Computed values

r2SCAN predicts that Cd4Hg2STe5 in No. 156 (under biaxial strain of -2% in the (0001) plane) has an εzz (z normal to the (0001) plane) of 1.670 %.
r2SCAN predicts that Nb5Ru in No. 123 (remark: without LO-TO splitting) has a highest optical phonon frequency at Γ of 249 cm⁻¹.
PET-OMAD-S (machine-learned potential) predicts that delta-Pd2Al3 in P-3m1 (at 4.5 GPa) has a lowest zone-center optical phonon frequency (negative if imaginary) of 155.4 cm⁻¹.
r2SCAN gives Na2AcYS4 in No. 10 (under 1.5 GPa pressure) a calculated band-gap energy of 2.78 eV.
r2SCAN predicts that Mg2CdSc6In3 in No. 12 (biaxially strained by +2.4% in the (100) plane, cell otherwise fixed) has a lowest zone-center optical phonon frequency (negative if imaginary) of 55.05 cm⁻¹.
HSEsol+SOC predicts that 2H-TaS2 (uniaxially strained by +1.5% along [1-100]) has a calculated band-gap energy of 0.00 eV.
r2SCAN predicts that Be2Cd2STe3 in No. 115 has an average volume per atom of 26.0 Å^3/atom.
PBEsol gives CoWN2 in No. 186 (remark: not the ground state) a lowest zone-center optical phonon frequency (negative if imaginary) of 47.97 cm⁻¹.
mBEEF gives TiTaGe in No. 129 an electronic DOS in a window of about ±0.2 eV centered on the Fermi energy of 0.521 states/eV per atom.
PBEsol predicts that SnPbAuBr7 in No. 1 (remark: doubtful) has an electron band mass of 0.93 mₑ.
MS1 gives BaCa4Bi2O2 in No. 25 a formation energy of -1.76 eV/atom.
HSE06 gives Mg2Hg2ZnS5 in No. 160 (biaxially strained by -2.25% in the (11-20) plane, cell otherwise fixed) a calculated band-gap energy of 1.55 eV.
PBEsol predicts that La3O4Br in No. 123 (remark: doubtful) has a direction-averaged hole mass mh (harmonic mean) of 1.979 mₑ.
MACE-MPA-0 (machine-learned potential) predicts that Ti4Zn in No. 139 has an incompressibility of 117 GPa.
PBEsol gives MgCd2Zn2Te5 in No. 160 (remark: doubtful) a mean clamped-ion dielectric constant of 8.148, a direction-averaged lattice contribution to the thermal conductivity at 300 K of 3.842 W/(m K), a lattice thermal conductivity perpendicular to the c axis at 300 K of 4.302 W/(m K), a c-axis lattice thermal conductivity at 300 K of 2.920 W/(m K), an isotropic average of the lattice thermal conductivity tensor at 300 K in the absence of isotopic disorder of 3.928 W/(m K) and an orientationally averaged refractive index in the long-wavelength limit of 2.854.
PBEsol+SOC gives VMoSe3Te in No. 156 (lattice parameters set to TaMoSe3Te values) an electronic DOS in a window of about ±0.2 eV centered on the Fermi energy of 0.322 states/eV per atom, a largest atomic spin magnetic moment of 0.893 Bohr magnetons and a largest orbital moment magnitude on any atom of 0.009 Bohr magnetons.
PBEsol gives LaPdGe2Si in No. 107 (under biaxial strain of -1% in the (100) plane) (remark: without LO-TO splitting) a highest optical phonon frequency at Γ of 353 cm⁻¹.
PBEsol gives ScCoNiB2 in No. 119 an elastic constant C33 of 373.4 GPa, an elastic constant C44 of 167.8 GPa, a polarization-averaged intraband plasma energy of 5.259 eV, a ħω_p,ab of 4.489 eV, a ħω_p,c of 6.531 eV and a ⟨ρλ⟩ (orientational average) of 9.693 10⁻¹⁶ Ω m².
mTASK predicts that LiScRhP in No. 216 has an electron band mass of 0.43 mₑ.
PBEsol predicts that CaZnF5 in C2/c has an avg. NN distance at the Ca site (7 neighbors) of 2.300 angstrom.
HSE06 gives Li3Te in No. 221 (lattice parameters set to Ag3Te values) (remark: doubtful) a Fermi-surface average of vF of 8.215 10⁵ m/s.
MEAM (force field) gives MnFe2 in No. 63 (remark: without LO-TO splitting) a highest optical phonon frequency at Γ of 250 cm⁻¹.
r2SCAN gives AgPtPd2 in No. 123 a density ρ of 13.82 g cm⁻³, a mean nearest-neighbour distance of 2.775 angstrom, a lattice constant a of 4.029 angstrom, a lattice constant c of 3.818 angstrom and an avg. NN distance at the Ag site (12 neighbors) of 2.800 angstrom.
HSE06+D3(BJ) predicts that PtNO2F6 in No. 65 (remark: doubtful: it relaxed to a cell whose proportions differ from the given one's by over 8%) has a lowest zone-center optical phonon frequency (negative if imaginary) of -553.4 cm⁻¹.
LDA predicts that ScInN2 in No. 166 (remark: without LO-TO splitting) has a highest optical phonon frequency at Γ of 625 cm⁻¹.
SevenNet-l3i5 (machine-learned potential) predicts that Pb2Zn2S3Te in No. 160 (remark: without LO-TO splitting) has a highest optical phonon frequency at Γ of 277 cm⁻¹.
PET-OMat-S (machine-learned potential) predicts that NbW2VC4 in No. 35 has a formation energy of -0.18 eV/atom.
As measured, YAlO3 (orthorhombic, Pnma) has a thermal conductivity of 11 W/(m K) and a thermal conductivity of 11 W/(m K) (single crystal, 300 K, undoped). PET-OMAD-S (machine-learned potential) gives YAlO3 in R32 a lowest zone-center optical phonon frequency (negative if imaginary) of 116.4 cm⁻¹, a direction-averaged lattice contribution to the thermal conductivity at 300 K of 3.536 W/(m K), a lattice thermal conductivity perpendicular to the c axis at 300 K of 3.868 W/(m K), a c-axis lattice thermal conductivity at 300 K of 2.871 W/(m K) and an isotropic average of the lattice thermal conductivity tensor at 300 K in the absence of isotopic disorder of 3.536 W/(m K).
HSE06 predicts that Al5P2As3 in No. 119 (under biaxial strain of -1% in the (110) plane) has a calculated minimum direct band gap of 2.149 eV.
SevenNet-0 (machine-learned potential) predicts that BeZn2CdS4 in No. 111 has an incompressibility of 71 GPa.
HSE06 gives CaAuMnSi2 in No. 119 an elastic constant C13 of 57.80 GPa, an elastic constant C33 of 165.3 GPa, an elastic constant C44 of 56.04 GPa, a largest atomic spin magnetic moment of 4.195 Bohr magnetons, a Voigt-Reuss-Hill Poisson ratio ν_VRH of 0.255 and a polycrystalline longitudinal sound velocity of 4.981 km s⁻¹.
MEAM (force field) predicts that B2 TiCo in No. 221 (under biaxial strain of +1% in the (110) plane) (remark: without LO-TO splitting) has a highest optical phonon frequency at Γ of 311 cm⁻¹.